Simulation summary

Formula	Symmetry	System	Theory	Remark	Result
amorphous InGaZnO4 (cooled at 270 K/ps)	-	Ga atom (neighbours O at 1.81, 1.83 and 1.84 Å; H at 1.62 Å; nearest metal Zn at 3.03 Å; 1.62 Å from the defect) at an O vacancy holding one H (charge +1; as H on metal; the missing O was bonded to 1 In, 1 Ga and 2 Zn; nearest metals Ga at 1.9 Å, Zn at 2.0 Å, In at 2.1 Å, Zn at 2.6 Å and Ga at 3.5 Å)	LAK ΔSCF on r²SCAN geometries	not checked against measurements; a learned potential made the glass; without the cell's charged background, about 0.2 eV higher per unit of positive charge	core-level Ga 2p binding-energy shift (relative to its element's mean in the defect-free film) -0.46 eV
amorphous ternary oxide containing gallium and zinc in a mole ratio of 5 to 1	-	Ga atom (with a share of the trapped electrons; neighbours O at 1.88, 1.93 and 1.94 Å; nearest metal Ga at 2.47 Å; 2.36 Å from the defect) at interstitial H (charge -1; as a hydroxyl; nearest metals Ga at 2.4 Å, Ga at 2.4 Å, Zn at 2.9 Å, Ga at 2.9 Å and Ga at 3.3 Å)	r²SCAN ΔSCF	not checked against measurements; a learned potential made the glass; metals trap two of the electrons, and in HSE06 such forms are almost never as stable as charge +1; without the cell's charged background, about 0.2 eV higher per unit of positive charge	core-level Ga 2p binding-energy shift (relative to its element's mean in the defect-free film) -0.25 eV
amorphous 1:1:4 indium-gallium-zinc oxide	-	nearest metal to an H on metal at an O vacancy holding one H (charge -1; with two electrons trapped on metals)	LAK ΔSCF on r²SCAN geometries	not checked against measurements; a learned potential made the glass; without the cell's charged background, about 0.2 eV higher per unit of positive charge; most sites may ionize in a larger cell; some sites include a lasting rearrangement of the glass; most sites are probably less stable than at charge +1	core-level Ga 2p binding-energy shift (relative to its element's mean in the defect-free film, mean over 4 sites where that is Ga) -0.01 eV; core-level Ga 2p binding-energy shift (relative to its element's mean in the defect-free film, lowest of 4 sites where that is Ga) -0.26 eV; core-level Ga 2p binding-energy shift (relative to its element's mean in the defect-free film, highest of 4 sites where that is Ga) 0.23 eV; core-level Zn 2p binding-energy shift (relative to its element's mean in the defect-free film, mean over 8 sites where that is Zn) 0.16 eV; core-level Zn 2p binding-energy shift (relative to its element's mean in the defect-free film, lowest of 8 sites where that is Zn) -0.20 eV; core-level Zn 2p binding-energy shift (relative to its element's mean in the defect-free film, highest of 8 sites where that is Zn) 0.62 eV
amorphous 1:4:1 indium-gallium-zinc oxide	-	Ga atom (neighbours O at 1.81, 1.81 and 1.90 Å; H at 1.59 Å; nearest metal Zn at 3.11 Å; 1.59 Å from the defect) at an O vacancy holding one H (charge +1; as H on metal; the missing O was bonded to 3 Ga; nearest metals Ga at 1.8 Å, Ga at 2.0 Å, Ga at 2.1 Å, Ga at 2.8 Å and Ga at 3.4 Å)	LAK ΔSCF on r²SCAN geometries	not checked against measurements; a learned potential made the glass; without the cell's charged background, about 0.2 eV higher per unit of positive charge	core-level Ga 2p binding-energy shift (relative to its element's mean in the defect-free film) -0.34 eV
bilayer of a-Al2O3 on top of a-InGa3Zn2O8	-	Ga atom (bonded to 4 O at 1.79 to 1.95 Å; 2.2 Å from the defect's centre; 0.4 Å into the amorphous InGa3Zn2O8 from the interface) at an O vacancy with added 2 H (charge +4; 1.1 Å into the amorphous Al2O3 from the interface) in a stack	PBEsol ΔSCF on HSE06 geometries	atoms' shifts narrowly missed their lab check; one small model of the interface; includes a wider rearrangement of the stack; atoms move off their sites; the passivant doesn't stay bonded at the defect	core-level Ga 2p binding-energy shift (relative to the mean line inside the amorphous InGa3Zn2O8 without the defect) 1.03 eV; initial-state part of the Ga 2p shift (relative to the mean line inside the amorphous InGa3Zn2O8 without the defect) 0.92 eV; final-state (screening) part of the Ga 2p shift (relative to the mean line inside the amorphous InGa3Zn2O8 without the defect) 0.11 eV
Ga2O3 (amorphous)	-	Ga atom (with a share of the trapped electrons; neighbours O at 1.90, 1.91 and 1.92 Å; nearest metal Ga at 2.41 Å; 1.71 Å from the defect) at an O vacancy holding one H (charge -1; as H on metal; the missing O was bonded to 3 Ga; nearest metals Ga at 1.7 Å, Ga at 1.9 Å, Ga at 2.3 Å, Ga at 3.4 Å and Ga at 3.6 Å)	r²SCAN ΔSCF	not checked against measurements; a learned potential made the glass; metals trap two of the electrons, and in HSE06 such forms are almost never as stable as charge +1; without the cell's charged background, about 0.2 eV higher per unit of positive charge	core-level Ga 2p binding-energy shift (relative to its element's mean in the defect-free film) -0.49 eV
amorphous ternary oxide containing indium and gallium in a mole ratio of 1 to 5	-	Ga atom (neighbours O at 1.82, 1.87, 1.90 and 1.92 Å; nearest metal Ga at 2.80 Å; 2.12 Å from the defect) at an O vacancy (charge +2; the missing O was bonded to 3 Ga; nearest metals Ga at 1.7 Å, Ga at 2.1 Å, Ga at 2.2 Å, Ga at 2.4 Å and Ga at 3.2 Å)	HSE06 ΔSCF on r²SCAN geometries	not checked against measurements; a learned potential made the glass; without the cell's charged background, about 0.2 eV higher per unit of positive charge	core-level Ga 2p binding-energy shift (relative to its element's mean in the defect-free film) 0.92 eV
bixbyite indium oxide	#206	F_i-Ga_In associate, charge -1, on the In site with 6 O at 2.18 Å, atom: Ga with 6 O at 1.92 to 2.08 Å, part of the defect	r²SCAN ΔSCF	such values missed their lab check, which had only other elements	core-level Ga 2p binding-energy shift (relative to Ga on In's site at charge 0) -0.45 eV; initial-state part of the Ga 2p shift (relative to Ga on In's site at charge 0) -0.46 eV; final-state (screening) part of the Ga 2p shift (relative to Ga on In's site at charge 0) 0.01 eV
GaN/SiO2 heterostructure formed on the polar surfaces of GaN	-	Ga atom (bonded to 3 N at 1.93 to 1.94 Å; 2.0 Å from the defect's centre; 5.9 Å into the GaN from the interface at the Ga face (0001) of GaN) at an N vacancy (charge +1; 5.9 Å into the GaN from the interface at the N face (000-1) of GaN) in a stack	HSE06 ΔSCF	atoms' shifts narrowly missed their lab check; one small model of the interface	core-level Ga 2p binding-energy shift (relative to the same atom without the defect) 0.63 eV
amorphous ternary oxide containing gallium and zinc in a mole ratio of 1 to 2	-	Ga atom (neighbours O at 1.89, 1.90, 1.91, 1.96 and 2.12 Å; nearest metal Zn at 2.83 Å), pristine structure from quench run 1	HSE06 ΔSCF on r²SCAN geometries	not checked against measurements; a learned potential made the glass	core-level Ga 2p binding-energy shift (relative to its element's mean in the defect-free film) 0.13 eV
amorphous 2:1:1 indium-gallium-zinc oxide	-	Ga atom (with a share of the trapped electrons; neighbours O at 2.01, 2.04, 2.05 and 2.13 Å; nearest metal Zn at 2.69 Å; 1.56 Å from the defect) at an O vacancy (charge 0; the missing O was bonded to 2 Ga and 1 Zn; nearest metals Zn at 1.5 Å, Ga at 1.6 Å, Ga at 2.3 Å, Ga at 2.5 Å and Ga at 3.4 Å)	LAK ΔSCF on r²SCAN geometries	not checked against measurements; a learned potential made the glass	core-level Ga 2p binding-energy shift (relative to its element's mean in the defect-free film) -0.31 eV